Computed values

According to TM, cubic Ca₂Sn (space group Fm3̄m, #225) (uniaxial strain ε = +1% along [001]) has a strain energy of 0.587 meV per atom and a uniaxial stress (tension positive) of 0.636 GPa.